r2SCAN+rVV10 run on clean Ru(0001), reaction HfCp(NMe2)3 → C11H22HfN3* + H* (by C-H scission; HfCp(NMe2)3 = (cyclopentadienyl)tris(dimethylamido)hafnium) at a full inhibitor layer of methanesulfonic acid (bound by MeSO3H → CH3SO3* + ½ H2; 5.7 per nm²), less one molecule per cell,, 1.57 nm² supercell (remark: not checked against measurements; the inhibitors move aside, over an unknown barrier) finished: apparent barrier (transition state vs. separated reactants) = 0.57 eV, barrier height measured from the adsorbed state = 1.28 eV, shift of the transition-state energy by the inhibitor, inhibited less uninhibited surface, each at its best site = 3.62 eV
RPBE//rev-vdW-DF2 run on splitting of surface-bound SiH2OCH(CH2N(CH3)2)(CH3) into surface-bound SiHOCH(CH2N(CH3)2)(CH3) and one H adatom on the NiSi2(111) slab terminated by silicon (remark: not checked against measurements) finished: reaction energy relative to isolated adsorbed species, without coadsorbate interactions = 0.21 eV
r2SCAN on HSE06 geometries run on monoclinic Ga2O3, Ni incorporated on the Ga sublattice, charge 0, spin 1/2, on the Ga site with 6 O at a mean 2.00 Å, about C1 symmetry, nucleus: Ni with 6 O at 1.89 to 2.12 Å, part of the defect and with the most spin finished: integrated spin magnetization in the atom's Voronoi volume = 0.876 electrons
PBE0-D3(BJ) run on gaseous In(NH2) finished: In-L bond length (L bound through N) = 2.075 angstrom, intrinsic atomic orbital partial charge on the central indium = 0.44 e, q_Bader(In), central atom = 0.62 e
r2SCAN+rVV10 run on wurtzite AlN with Ca on 16.7% of the cation sites and Hf on 16.7% of the cation sites, (0001) film at 0% biaxial strain, one quasi-random Al32Ca8Hf8N48 cell (remark: not checked against measurements) finished: lattice constant a = 3.298 angstrom, lattice parameter c = 5.140 angstrom
PBEsol ΔSCF on r2SCAN+rVV10 geometries run on pristine C54 TiSi2(001), O atom (in CO; bonded to C, and to Ti of the surface) of reacted CoCp(CO)2 (split into C5H5Co (on Si and Ti), CO (on Ti) and CO (on Si and Ti)), areal coverage of 0.64 per square nanometer (remark: not checked against measurements; the thin slab distorts; the surface is metastable, as it has a lower form; other products may be lower) finished: core-level O 1s binding-energy shift (relative to O bonded to C in gaseous CoCp(CO)2, after adding the adsorbate-free surface's work function) = -4.48 eV
dielectric-dependent range-separated hybrid r2SCAN run on substitutional defect Au_W in an unsupported 2H-WSe2 sheet one monolayer thick (remark: a charge is only barely stable; such values missed their lab check) finished: (1-/2-) level relative to the valence band maximum = 2.50 eV, (1-/2-) level's depth below the conduction band minimum = 0.07 eV, Fermi-level position of the -1/-2 charge-state transition, with the vacuum level as zero = -3.26 eV
r2SCAN ΔSCF on r2SCAN+rVV10 geometries run on bare (110) face of RuAl, C atom (bonded to 3 H and N) of intact adsorbed HNEtMe, areal coverage of 1.00 per square nanometer (remark: not checked against measurements) finished: core-level C 1s binding-energy shift (relative to C bonded to 3 H and N in gaseous HNEtMe, after adding the adsorbate-free surface's work function) = -0.78 eV, initial-state part of the C 1s shift (relative to C bonded to 3 H and N in gaseous HNEtMe, after adding the adsorbate-free surface's work function) = 1.61 eV, final-state (screening) part of the C 1s shift (relative to C bonded to 3 H and N in gaseous HNEtMe, after adding the adsorbate-free surface's work function) = -2.39 eV
ωB97M-V//ωB97X-D3(BJ) run on gaseous Si(iPr)F2, name: difluoro(isopropyl)silicon finished: Si 3p character of the added electron's orbital in the geometry-optimised anion = 42 %, Si 3s character of the added electron's orbital in the geometry-optimised anion = 24 %, C 2p character of the added electron's orbital in the geometry-optimised anion = 13 %, F 2p character of the added electron's orbital in the geometry-optimised anion = 9 %, H 1s character of the added electron's orbital in the geometry-optimised anion = 4 %, fraction of the relaxed anion's excess-electron orbital outside the occupied free-atom shells = 5 %
PBEsol with a finer k-mesh on r2SCAN+rVV10 geometries run on T-phase (P4mm) KNbO3 (001) layer between two grounded Ag (001) contacts, 17 cation planes thick, ending in KO, fcc Ag strained to fit the film, abrupt single-domain model (remark: the same calculation in r2SCAN+rVV10 missed its lab check; sensitive to the k-mesh; carriers spilled into the film in r2SCAN+rVV10, so barriers and fields reflect a pinned band edge, not the interface; includes any change in the interface's bonding) finished: electron barrier with polarization pointing away from the electrode minus that with it pointing toward the electrode = 0.71 eV
harmonic transition-state theory on optB88-vdW//rev-vdW-DF2 run on the reaction BHOC(CF3)(CHC(CF3)(O))* → BOC(CF3)(CHC(CF3)(O))* + H* on Rh(211) (remark: the same calculation in rev-vdW-DF2 missed its lab check on barriers) finished: log10(k_f/s⁻¹) at 200 °C = 12.0, log10(k_f/s⁻¹) at 300 °C = 12.2, log10(k_f/s⁻¹) at 400 °C = 12.3, log10 of the reverse reaction rate per site in s⁻¹ at unit coverages and 300 °C = 5.9
r2SCAN+rVV10 run on FSG (SiOF) with 7 at.% F (modeled as Si36F8O68), one HCl molecule, in the limiting constriction of one cell, whose centre lies 2.53 Å from the nearest atom of the undistorted network, shortest contact 1.75 Å for H···F (remark: not checked against measurements; the glass is a bond-switching model) finished: bottleneck energy of the easiest permeation path through the glass, relative to the permeant in vacuum = 0.25 eV, E_TS − E_min for diffusion (TS: highest point of the easiest path through the glass, min: lowest-energy site) = 0.66 eV, zero-point energy correction to the permeation barrier = 0.06 eV
LAK on r2SCAN geometries run on amorphous In-Ga-Zn oxide (In:Ga:Zn = 2:3:1), O atom (bonded to 1 In and 2 Ga; 2.35 Å from the defect) at an O vacancy holding one H (charge -1; as H on metal; the missing O was bonded to 1 In and 2 Ga; nearest metals Ga at 1.6 Å, Ga at 2.2 Å, In at 2.5 Å, Ga at 2.7 Å and Ga at 3.5 Å) (remark: such values missed their lab check; a learned potential made the glass; it may ionize in a larger cell; metals trap two of the electrons, and in HSE06 such forms are almost never as stable as charge +1) finished: NQCC C_Q for ¹⁷O = 5.21 MHz
HSE06-D3(BJ)//r2SCAN+rVV10 run on fluorine-terminated rutile SnO2(110) at 9.3 F nm⁻², reaction Sn* + 4 F* + 3 Hhfac(g) → Sn vacancy + SnF(hfac)3(g) + 3 HF(g) at a top Sn atom (originally bonded to 5 O and 1 F), 1.29 nm² surface cell (remark: r2SCAN+rVV10 missed its lab check on which materials etch; sensitive to the slab's thickness) finished: overall ΔE per removed atom = 5.41 eV
PBE0-D3(BJ)//ωB97X-D3(BJ) run on gas-phase dissociative electron attachment e⁻ + ZrCl3(dmp) → ZrCl3⁻ + dmp, dmp: 3-dimethylaminopropyl (remark: not checked against measurements; a ground state's spin is unsure) finished: 0 K thermochemical threshold energy = 2.35 eV
GGA-PBEsol run on Co6 cluster adsorbed on the bare TiN(111) surface with Ti termination, lowest-energy 3D or upright configuration (remark: the slab's magnetism may be an artefact) finished: closest Co···Co contact within the cluster = 2.21 angstrom, d_min to surface Ti = 2.34 angstrom, cluster charge by Bader (QTAIM) partitioning = -2.92 e, Hirshfeld net spin population N↑ − N↓ of the cluster = 7.5 μ_B, adhesion energy relative to the free cluster frozen in its supported geometry (positive = bound) = 14.40 eV
ωB97M-V/C-PCM//B3LYP-D4 run on solution-phase reaction SiH2F2 + H2O → SiHF2(OH) + H2 (solvent: water), undissociated species, c = 1 mol/L, pure H2O as implicit solvent only (remark: checked against only a few measurements) finished: free-energy change ΔG from reactants to products at 25 °C = -104.1 kJ mol⁻¹
ωB97X-D3(BJ) run on gaseous IrH(PF3)2⁻, doublet, anion of: hydridobis(trifluorophosphine)iridium finished: zero-point energy = 0.733 eV
HSE06 on r2SCAN+rVV10 geometries run on unsupported (001) nanosheet comprising 6 cationic layers of t-Hf0.5Zr0.5O2 (P42/nmc), hkl relative to a 3.6 Å × 3.6 Å × 5.2 Å cell, alternating Hf and Zr cation planes, each surface covered with 3 H2O per 26 Å² cell (remark: not checked against measurements; the film left that phase as it relaxed, and what it became depends on the search; some molecules are loosely bound and turn easily; sensitive to the arrangement of H; the k-mesh can miss a band edge) finished: energy from the valence band maximum to the vacuum level (average of both surfaces) = 7.29 eV, E_ea averaged over the two sides = 1.62 eV, calculated band gap E_g (counting any surface states) = 5.7 eV
r²SCAN run on amorphous Ga-Zn oxide (Ga:Zn = 1:5), O atom (bonded to 1 Ga and 2 Zn at 1.83 to 1.98 Å) (the higher in coupling of 2 such), defect-free, quenched sample 2 (remark: such values missed their lab check; a learned potential made the glass) finished: NQCC C_Q for ¹⁷O = 4.03 MHz, EFG asymmetry parameter η = 0.84
r2SCAN ΔSCF on r2SCAN+rVV10 geometries run on OH-terminated α-cristobalite SiO2(101) bearing 4.9 single Si–OH groups per square nanometer, C atom (in C8H18MoN2; bonded to 3 H and C; one of 6 alike) of the adsorbed product of the step O-Mo(NtBu)2(NMe2)* + H → O-Mo(NtBu)2* + HNMe2 (earlier: Mo(NtBu)2(NMe2)2 binds at O-H and loses NMe2 as HNMe2), areal coverage of 0.61 per square nanometer (remark: its lab check passed, but had no case like this; the product may have lower forms) finished: C 1s binding energy (referenced to the vacuum level of the adsorbate-free surface, calibrated to one measured line) = 290.03 eV
r2SCAN on r2SCAN+rVV10 geometries run on bare Ir(111), adsorbed product of the step ZnEt* → Zn* + Et* (earlier: ZnEt2 dissociates at its bond to Et), coverage 0.98 per nm² (remark: the product may have lower forms) finished: work function after adsorption = 4.56 eV
r2SCAN-D4//PBE0-D3(BJ) run on the gas-phase reaction Ta(OEt)5 + NH3 → Ta(NH2)(OEt)4 + EtOH (remark: not checked against measurements; the saddle lies below the separated products; the barrier from the reactants' complex may be much higher) finished: Δ‡H (one step, 298 K, from separated reactants) = 7.8 kJ mol⁻¹
r2SCAN with HSE06 band edges run on ScAl7N8 [Cm], interstitial Si, an ordered alloy, in the growth that favours it most, with chemical potentials relative to the elements of 0 eV for Si (remark: a lower state may be missing; not checked against measurements) finished: defect formation energy at the valence band maximum (q = +1) = 4.41 eV, defect formation energy at the valence band maximum (q = -3) = 21.50 eV